Simulation summary

rhombohedral ordered Cd₀.₂Hg₀.₈Se₀.₂Te₀.₈ (space group No. 160), +4.5% equibiaxial strain in (11-20)
functional: HSE12s
energy relative to the unstrained cell: 30.02 meV/atom
mean in-plane stress, positive in tension: 2.890 GPa

monoclinic LaSc₅O₉ (space group No. 8), -1.6% [010] uniaxial strain
functional: DFT (PBEsol)
energy relative to the unstrained cell: 2.078 meV/atom
uniaxial stress, positive in tension: -3.568 GPa